Computed values

| Compound | Symmetry | Theory | Remark | ΔH_f [eV atom⁻¹] | measured |
|---|---|---|---|---|---|
| Mg5Se2Te3 | I-4m2 | vdW-DF-C09 | - | -1.02 | - |
| Fe2CuAl3 | P4/mmm, no. 123 | r²SCAN | - | -0.18 | - |
| WRh3 | P63/mmc | PBEsol | - | -0.30 | - |
| LiAgAl2S4 | I-4, no. 82 | r²SCAN | - | -1.22 | - |
| TlCuSe | P4/nmm, no. 129 | TM | doubtful: it includes the strain energy of another functional's geometry | -0.21 | formation enthalpy = -80.5 kJ/mol (298 K, EMF) |
| Zn6MgS6Se | R3m, no. 160 | PBEsol | - | -0.88 | - |
| In3AlAs2P2 | P3m1, no. 156 | r²SCAN | - | -0.43 | - |
| MgGeN2 (magnesium germanium nitride) | I-42d, no. 122 | MACE-MPA-0 (machine-learned potential) | - | -0.62 | - |
| KAgSbCl6 | C2, no. 5 | LDA | doubtful: it relaxed to a cell whose proportions differ from the given one's by over 8% | -1.10 | - |
| KNa2TlBr2Cl2 | P2/m, no. 10 | PBEsol+D3 | - | -1.83 | - |
| HfNbC | Fmmm, no. 69 | r2SCAN-L | - | -0.24 | - |
| TiMoCN | Pmm2, no. 25 | HSE06 | doubtful: it includes the strain energy of another functional's geometry | -0.56 | - |
| ScAu4Sn | P6/mmm, no. 191 | LDA | doubtful: it includes the strain energy of another functional's geometry | -0.39 | - |
| VRuCo2 | P4/mmm | HSE06 | - | 0.21 | - |
| MnFe2Zn4 | R-3m, no. 166 | MACE-MPA-0 (machine-learned potential) | - | 0.08 | - |
| Sr2Al2Si2PN5 | P1, no. 1 | PET-OMAD-S (machine-learned potential) | - | -1.16 | - |
| Ta4GaSi | I422 | PBEsol | - | -0.43 | - |
| In4Al3Sb7 | R3m, no. 160 | r2SCAN+D3(BJ)-ATM+SOC | - | -0.21 | - |
| MgPbSn4Se6 | P2/m, no. 10 | SCAN | doubtful: it includes the strain energy of another functional's geometry | -0.55 | - |
| MgZnS2 | I-42d, no. 122 | LAK | doubtful: it includes the strain energy of another functional's geometry | -1.40 | - |
| PbSi7C8 | P-4m2, no. 115 | optB88-vdW | doubtful: it includes the strain energy of another functional's geometry | 0.01 | - |
| TaOBr2I | C2/m, no. 12 | LDA | doubtful: it includes the strain energy of another functional's geometry | -1.70 | - |
| Sr4Ag | Pm-3m, no. 221 | HSE06 | - | -0.07 | - |
| Ta2WB2 | P4/mbm, no. 127 | BEEF-vdW | - | -0.68 | - |
| Zn2SnSiP4 | I-4, no. 82 | r2SCAN+D3(BJ) | - | -0.32 | - |
| Lu2ZrO5 | C2/c, no. 15 | SevenNet-l3i5 (machine-learned potential) | - | -3.53 | - |
| LiCaAs | P63/mmc, no. 194 | WC | - | -1.04 | - |
| Mo5S6Se4 | Cm, no. 8 | r2SCAN+D3(BJ) | - | -0.94 | - |
| LaScTa2O8 | C2 | r²SCAN | - | -3.42 | - |
| MgAu2Al | P4/mmm | optB86b-vdW | doubtful: it includes the strain energy of another functional's geometry | -0.49 | - |
| HfZrBi2S2 | Imm2, no. 44 | HSE06 | - | -0.87 | - |
| Ca2Rh3Sb | R-3m | r²SCAN | - | -0.69 | - |